Calculated properties

- three-coordinate oxygen vacancy neighboring lanthanum in the polar HfO2 polymorph at a relative chemical potential Δμ(O) of −3 eV: HSE06 thermal ionization energy of the first trapped electron 2.13 eV, lattice relaxation energy for the first electron 1.15 eV, binding energy E_bind 1.70 eV
- fluorine (coordination number 3) next to Ge and Y in the ZrO2 host with μ(O) at −3.7 eV relative to its reference: VASP (PBEsol, Makov-Payne) thermal ionization energy of the first trapped electron 0.791 eV, E_opt of the first trapped electron 2.13 eV, binding energy E_bind 0.598 eV